Simulation summary

PdPtNi2Si4 (palladium platinum nickel silicide) [No. 6] was studied in WC (remark: doubtful: it includes the strain energy of another functional's geometry), where its mixing energy relative to PtNiSi2 and PdNiSi2 in the P21/m structure equals 0.515 meV per atom.